DFT results

| compound | space group | system | theory | result |
|---|---|---|---|---|
| monoclinic GaAl3N3P | Cm, #8 | ε_biax = +1.5% in the (010) plane | r2SCAN | largest P–ligand distance in the first coordination shell 2.263 Å; lattice strain perpendicular to the (010) planes -0.853 % |
| chalcopyrite-type CuPN2 | - | (110) biaxial strain, ε∥ = -2.4%, ε⊥ = 0 | r2SCAN | strain energy 19.66 meV atom⁻¹; mean in-plane stress (negative in compression) -14.49 GPa |